formula  symmetry  method  remark  volume [Å³/atom]
NbCo$_2$Ni$_2$Ag  Imm2  LDA  doubtful  11.8
MgZn$_2$S$_3$  Cmc2$_1$  HSE06  -  20.9
Y$_2$NiPdAs$_2$  Pmc2$_1$  MS0  doubtful  19.0
CoPtCu$_3$  Cm  r²SCAN  -  12.4